Calculated properties

α-quartz SiO$_{2}$(0001) with a geminal silanol density of 9.7 nm⁻², gain peak (mostly the O-H stretch of hydrogen-bonded OH bonded to Hf and Si) in the infrared difference spectrum (after less before, reacting groups only, field normal to the surface, 20 cm-1 line width) of the step O-H* + HfCl4 → O-HfCl3* + HCl, cell area 1.4 nm² by r2SCAN+rVV10 (remark: such values missed their lab check in r2SCAN+rVV10; the product may have lower forms) -> harmonic vibrational frequency 3271 cm-1